Computed values

[r2SCAN+rVV10 with HSE06 band edges] WSi2N4 on Mo0.75W0.25Te2: conduction band step from the bottom layer to the top layer = 0.650 eV